tetragonal PtPd2NiSi4 (space group P4mm), (001) in-plane biaxial strain of -2.4% by GGA-PBEsol -> volume 13 Å³/atom
KInF4 (space group I4/mcm) by SevenNet-0 (machine-learned potential) (remark: doubtful) -> lowest optical phonon at the zone centre (negative if imaginary) -139.5 cm⁻¹
trigonal ordered InP0.5As0.5 (space group P3m1) by PET-MAD-S 1.6 (machine-learned potential) -> lowest optical phonon at the zone centre (negative if imaginary) 40.62 cm⁻¹
rhombohedral InGaAl2P4 (space group R3m), +1.5% uniaxial deformation along [0001] by GGA-PBEsol -> lattice constant a 3.919 Å, lattice constant c 78.37 Å, density 3.464 g/cm³, mean distance to the nearest neighbour 2.394 Å, shortest distance from Al to its first shell of neighbours 2.371 Å, longest distance from Al to its first shell of neighbours 2.394 Å